Substitutional Sn on the P site in BaSiP2O8 (C2/m, No. 12) (site fraction 1/8) was studied in r2SCAN, where its substitution energy E_sub equals 7.34 eV.
Within AM05, the neutral Sr self-interstitial in SrRh2O6 (P-31m, No. 162) (27 atoms per supercell) is found to have a DOS within ~0.4 eV of EF of 0.721 states/eV per atom, a near-EF spin polarization of -8.24 %, a cell spin magnetic moment of 6.134 Bohr magnetons and a largest single-site spin moment (m_max) of 0.583 Bohr magnetons.
A neutral Ge vacancy in a sheet of AlGeTe3 (40 atoms per supercell) was studied in PBEsol, where its E_vac − EF equals 5.35 eV.
Within optPBE-vdW, neutral H in an interstitial position in Ti3NTe (Cmcm, No. 63) (30 atoms per supercell) is found to have a DOS within ~0.4 eV of EF of 0.701 states/eV per atom.
Within HSEsol, Nb8In (I4/mmm, No. 139) is found to have a calculated band gap of 0.00 eV.
KGeTe3 (P-1, No. 2) was studied in HSE06, where its unit cell dimension a equals 7.382 Å, its b-axis lattice constant equals 7.943 Å, its length of lattice vector c equals 7.978 Å, its density equals 4.350 g/cm^3, its average nearest-neighbor distance equals 2.772 Å and its shortest interatomic distance equals 2.531 Å.
Within PET-OMat-S (machine-learned potential), a neutral Ru vacancy (next to 2 Co, 4 Mo, 4 Rh and 2 Ru) in MoRuRhCo (Pm, No. 6) (32-site supercell, all Δμ = 0 relative to the elemental phases) is found to have an E_form of 2.25 eV.
Substitutional Ag on the Ti site in TiW7 (P-4m2, No. 115) (site fraction 1/4) was studied in r2SCAN, where its DOS within ~0.4 eV of EF equals 0.605 states/eV per atom.
Ti2Fe3Pt4(001) surface (C2/m, No. 12) (7.7 Å slab) was studied in PBEsol+SOC, where its E_vac − EF equals 4.42 eV.
Within HSE06+D3(BJ), NiI3 (R-3, No. 148) (remark: doubtful: it includes the strain energy of another functional's geometry) is found to have a heat of formation of -0.62 eV per atom.
Within PBEsol+DMFT, PtPd5GeSi2(010) surface (Amm2, No. 38) (5.6 Å slab) is found to have a largest paramagnetic-state d-shell local moment at long times of 0.011 Bohr magnetons, a largest instantaneous d-shell moment m_inst of 0.744 Bohr magnetons and a m*/m_band of 1.014.
Cd4ZnSTe4(11-20) surface (R3m, No. 160) (8.9 Å slab) was studied in PBEsol, where its ionization potential (IP) equals 5.38 eV.
Within SOGGA, substitutional Os on the Ru site in MgRu2Ge2 (I4/mmm, No. 139) (site fraction 1/10) is found to have a DOS within ~0.4 eV of EF of 0.389 states/eV per atom.
Neutral H in an interstitial position in TiV5Sb2 (P-4m2, No. 115) (32 atoms per supercell) was studied in PBEsol, where its DOS within ~0.4 eV of EF equals 1.014 states/eV per atom.
Ir3Rh (P63/mmc, No. 194) was studied in r2SCAN+rVV10, where its DOS within ~0.4 eV of EF equals 1.133 states/eV per atom.
Hf2CoGe2 (P4/mbm, No. 127) was studied in PBEsol, where its calculated band gap equals 0.00 eV.